Simulation summary

Formula	Symmetry	System	Theory	Remark	Result
α-cristobalite SiO2(101) with 4.9 single silanols per nm²	-	surface O atom (bonded to 2 Si, and to La of the adsorbate; 1.7 Å below the adsorbate-free surface's top heavy atom) beside the adsorbed product of the step O-La(C5H5)2* + O3 → O-La(C5H5)(C5H5O3)* (earlier: LaCp3 binds at O-H and loses Cp as CpH), coverage 0.61 per nm²	r2SCAN on r2SCAN+rVV10 geometries	the product may have lower forms	net Bader charge of the oxygen atom in the ground state -1.63 e; Bader atomic charge q(O) in the core-hole final state, hole charge counted -0.92 e
the reaction Hf(NH)Br3* → Hf(HBr)NBr2* on Hf/N-terminated HfN(100)	-	-	rev-vdW-DF2	-	d(N–H) at the transition state for the bond being cleaved 3.19 angstrom; Br–H distance in the transition state, forming bond 1.44 angstrom; abs(ν_imag) at the TS, rigid slab 150 cm-1; net Bader charge of the adsorbate at the transition state -0.89 e; zero-point energy contribution to the forward activation barrier -0.10 eV
zinc-blende ZnS(110), with one H2S for each top Zn, a third of them split into SH and H	-	reaction S-H* + AlMe3 → S-AlMe2* + CH4 (first ligand exchange), 1.22 nm² cell	r2SCAN+rVV10	the reference surface relaxed to a lower form	r(Al-S), bond formed, in the product geometry 2.36 angstrom
fully H-terminated diamond (111), i.e. one H atop each top-layer C	-	ordered monolayer of the alkyne C12H5F17 (C-H* + R-C≡CH → C-CH=CHR*, R = 1H,1H,2H,2H-perfluorodecyl), areal density 3.04 nm⁻², 1-molecule supercell	BEEF-vdW on rev-vdW-DF2 geometries	this kind of calculation missed its lab check; such changes were mostly too negative	work function shift relative to the uncoated surface, from the vacuum potential step in the absence of band bending 0.55 eV
amorphous InZnO_x (In/Zn = 5/1)	-	In atom (bonded to 6 O at 2.13 to 2.25 Å), pristine, quenched model 5	r2SCAN with semicore states	such values missed their lab check, which had only other elements; a learned potential made the glass	¹¹⁵In quadrupolar coupling constant C_Q -112 MHz
4H-SiC	P63mc	Mg on Si's site next to interstitial F, 4H polytype, charge +1, C1 but nearly Cs symmetry, local vibrational mode: the 2nd highest of 5, mostly of atoms other than the defect's F and Mg, in a phonon gap	HSE06 at r2SCAN's lattice	its lab check passed, but had no case like this; the ground state's spin is unsure	ν_harm 700 cm-1
(100) surface of Si₀.₅Ge₀.₅ in the 2×1 reconstruction with one H at each end of every dimer	-	etch step (*Si)Ge(OH)3 + H2O(g) + H2O(g) → *SiH + Ge(OH)4(g) + H2O(g) (H2O breaking the last Ge-Si back bond, with a second H2O as the proton's relay; once the site has reacted with 2 H2O), reacting Ge initially has nearest neighbors O at 1.78, 1.79 and 1.80 Å and Si at 2.39 Å and loses its bond to the one at 2.39 Å, 1.22 nm² cell	transition-state theory on HSE06-D3(BJ)//r2SCAN+rVV10	r2SCAN+rVV10 missed its lab check on barriers; a lower path may exist; one random arrangement of the alloy	common logarithm of the rate coefficient in s⁻¹ for crossing the barrier from the adsorbed state at 25 °C -20.5; common logarithm of the rate coefficient in s⁻¹ for crossing the barrier from the adsorbed state at 250 °C -6.5; common logarithm of the rate coefficient in s⁻¹ for crossing the barrier from the adsorbed state at 600 °C 0.9
shorted capacitor of monoclinic (P21/c) Hf0.5Zr0.5O2 (001) between RuAl(110) electrodes	-	8 cation planes thick, ordered alloy, clamped to the polar phase's lattice, twofold axis a along the polar phase's long axis, CsCl-type RuAl strained to fit the film, abrupt single-domain model, at the narrower of its two interfaces	r2SCAN+rVV10	not checked against measurements	2D density of Zr(film)···Ru(electrode) close contacts 6.3 per nm²; shortest Zr(film)–Ru(electrode) distance 3.03 angstrom; average contact length d_avg from zirconium in the film to ruthenium in the electrode 3.22 angstrom; 2D density of Zr(film)···Al(electrode) close contacts 5.0 per nm²; shortest Zr(film)–Al(electrode) distance 3.22 angstrom; average contact length d_avg from zirconium in the film to aluminum in the electrode 3.34 angstrom
β-Si₃N₄	P6₃/m	Rh_Si, charge -2, spin 3/2, about Cs symmetry, nucleus: Si with 4 N at 1.64 to 1.76 Å, 3.08 Å from the atom with the most spin, mean of 2 alike	r2SCAN on HSE06 geometries	the isotropic part lacks core polarization	isotropic hyperfine constant a(²⁹Si) -4.52 MHz; b(²⁹Si) (A∥ = a + 2b) 0.47 MHz
Al₈SbAs₇	F-43m	Nb_Al, ordered alloy, 16e, As×4 at 2.48 Å on average	HSE06	less sure for a partly filled d or f shell	(1+/0) CTL above the VBM 0.37 eV; (1+/0) CTL below the CBM 1.29 eV
layered hexagonal (held flat) GaN with Ca on 18.8% of the cation sites and compensating vacancies on 6.25% of the N sites	-	stress-free, one quasi-random Ga39Ca9N45 cell	r2SCAN+rVV10	not checked against measurements	energy relative to the wurtzite-type (B4) structure 293.3 meV per formula unit
the reaction Ni(tmeda)Cl* + AlH(CH3)2Cl* → Ni(tmeda)(CH3)Cl* + AlH(CH3)Cl* on Al-terminated NiAl(100)	-	tmeda: tetramethylethylenediamine	RPBE//rev-vdW-DF2	a bond is so stretched that an adsorbate may be little more than its pieces; only an estimate, as no saddle converged	transition-state energy relative to the separately adsorbed reactants 1.23 eV